Calculated properties

* Y3BiSe4F4 [P3m1]: HSE06+D3(BJ) C33 100.1 GPa, C44 41.62 GPa, largest normal-mode wavenumber at the simulation cell's Brillouin-zone center 380.1 cm⁻¹, energy relative to the composition-weighted average of BiSeF and YSeF in their P3m1 forms -6.612 meV per atom, ν$_H$ 0.272, isotropic aggregate V$_P$ 4.617 km s⁻¹
* Au-In-Pd compound AuInPd$_2$ [P4/mmm, #123]: DFT-HSE06 C33 154.3 GPa, C44 68.10 GPa, ν$_H$ 0.409
* Y2VIr3 [R-3m]: DFT-PBEsol C33 327.7 GPa, C44 48.22 GPa, ν$_H$ 0.322, isotropic aggregate V$_P$ 4.792 km s⁻¹, aggregate shear-wave velocity V$_S$ 2.456 km s⁻¹, elastic-constant Debye temperature T$_D$ 316.4 K
* Pb$_4$SnSTe$_4$ [R$\bar{3}$m, #166]: DFT-PBEsol C33 68.10 GPa, C44 47.09 GPa, ν$_H$ 0.251, isotropic aggregate V$_P$ 3.292 km s⁻¹, aggregate shear-wave velocity V$_S$ 1.897 km s⁻¹, elastic-constant Debye temperature T$_D$ 199.1 K
* Mo4Pt [R-3m]: DFT-PBEsol C33 483.0 GPa, C44 96.02 GPa, Drude ħω_p (rms average over x, y and z) 4.830 eV, ω$_p$ (basal plane) 4.599 eV, direction-averaged resistivity scaling figure of merit (ρ$_{0λ}$) 10.19 10⁻¹⁶ Ω m², basal-plane ρλ 10.80 10⁻¹⁶ Ω m²
* Pb$_4$CGe$_3$ [P$\bar{4}$m2, #115]: DFT-PBEsol C33 65.51 GPa, C44 25.64 GPa, ν$_H$ 0.333, isotropic aggregate V$_P$ 3.061 km s⁻¹, aggregate shear-wave velocity V$_S$ 1.533 km s⁻¹, elastic-constant Debye temperature T$_D$ 168.6 K
* Pb2Si3Ge5 [R3m]: DFT-PBEsol C33 109.4 GPa, C44 26.69 GPa, ν$_H$ 0.283, isotropic aggregate V$_P$ 4.110 km s⁻¹, aggregate shear-wave velocity V$_S$ 2.260 km s⁻¹, elastic-constant Debye temperature T$_D$ 256.4 K
* magnesium gallium selenide MgGa$_2$Se$_4$ [P$\bar{4}$2m, #111]: DFT-r2SCAN C33 59.53 GPa, C44 25.65 GPa, ν$_H$ 0.281, isotropic aggregate V$_P$ 4.061 km s⁻¹, aggregate shear-wave velocity V$_S$ 2.242 km s⁻¹, elastic-constant Debye temperature T$_D$ 253.2 K
* Sr$_2$SeH$_2$ [I4/mmm, #139]: DFT-PBEsol C33 76.12 GPa, C44 18.12 GPa, ν$_H$ 0.268, isotropic aggregate V$_P$ 4.190 km s⁻¹, aggregate shear-wave velocity V$_S$ 2.358 km s⁻¹, elastic-constant Debye temperature T$_D$ 289.8 K
* Mg2ScWS6 [R3]: DFT-PBEsol C33 128.2 GPa, C44 47.03 GPa, largest normal-mode wavenumber at the simulation cell's Brillouin-zone center 414.8 cm⁻¹, ν$_H$ 0.300, isotropic aggregate V$_P$ 5.850 km s⁻¹, aggregate shear-wave velocity V$_S$ 3.124 km s⁻¹
* Zn$_2$SbBr [I$\bar{4}$2d, #122]: DFT-PBEsol C33 53.10 GPa, C44 15.62 GPa, ν$_H$ 0.343
* In$_2$Al$_3$As$_4$Sb [R3m, #160]: DFT-PBEsol C33 117.6 GPa, C44 27.05 GPa, ν$_H$ 0.281, Vickers hardness H$_V$ from an empirical formula 4.708 GPa, isotropic aggregate V$_P$ 4.688 km s⁻¹, aggregate shear-wave velocity V$_S$ 2.588 km s⁻¹